First-principles data

Within r2SCAN meta-GGA, the (100) surface of ScCr6Ge6 (Amm2) (ending in 2 Ge over Ge) is found to have a workfunction of 4.98 eV. Within r2SCAN meta-GGA, the (100) surface of TiNb5C4 (C2/m) (ending in Nb2C over TiNbC2) is found to have a workfunction of 4.21 eV. A (011)-oriented surface of orthorhombic SnIn2PdIr2Y3 (Amm2, orthorhombic) (top layer YPdIn, then In) was studied in r2SCAN meta-GGA, where its workfunction equals 3.66 eV. The (10-11) surface of Ta4C3 (R3m) (ending in Ta over C and C) was studied in r2SCAN meta-GGA, where its workfunction equals 3.93 eV. Within r2SCAN meta-GGA, a (001)-oriented surface of tetragonal AuTi (P4/mmm, tetragonal) (top layer Ti, then Au) is found to have a workfunction of 3.74 eV. A (10-11)-oriented surface of hexagonal Ru3Mo (P-6m2, hexagonal) (top layer Mo, then Ru) was studied in r2SCAN meta-GGA, where its workfunction equals 4.62 eV. Within r2SCAN meta-GGA, the (110) surface of SrMg (Pm-3m) (ending in SrMg over SrMg) is found to have a workfunction of 2.84 eV. Within r2SCAN meta-GGA, a (110)-oriented surface of NaCl-type thulium arsenide (top layer TmAs, then TmAs) is found to have a workfunction of 3.95 eV. Within r2SCAN meta-GGA, a (0001)-oriented surface of hexagonal AlGaSr (P-6m2, hexagonal) (top layer Sr, then GaAl) is found to have a workfunction of 3.01 eV. Within r2SCAN meta-GGA, a (001)-oriented surface of monoclinic CoFe7 (C2/m, monoclinic) (top layer Fe, then Fe, Fe, Fe, Fe and Co) is found to have a workfunction of 3.85 eV. A (10-12)-oriented surface of hexagonal SnAuNd (P63mc, hexagonal) (top layer Au, then Sn and 2 Nd) was studied in r2SCAN meta-GGA, where its workfunction equals 3.57 eV. A (10-11)-oriented surface of rhombohedral Fe3MnSi4 (R3, rhombohedral) (top layer FeSi, then Si) was studied in r2SCAN meta-GGA, where its workfunction equals 4.53 eV. A (10-1)-oriented surface of monoclinic RhPtTe4 (P2/m, monoclinic) (top layer Te, then Rh) was studied in r2SCAN+rVV10, where its workfunction equals 5.05 eV. A (101)-oriented surface of tetragonal Ga5CoSm (P4/mmm, tetragonal) (top layer Ga, then Ga and CoGa) was studied in r2SCAN meta-GGA, where its workfunction equals 4.46 eV. A (100)-oriented surface of orthorhombic Pd5Sc6Ge (Immm, orthorhombic) (top layer Pd5Sc6Ge, then Pd5Sc6Ge) was studied in r2SCAN meta-GGA, where its workfunction equals 3.69 eV. The (101) surface of HoMn2Ge2 (I4/mmm) (ending in Ge over Mn) was studied in r2SCAN meta-GGA, where its workfunction equals 4.74 eV.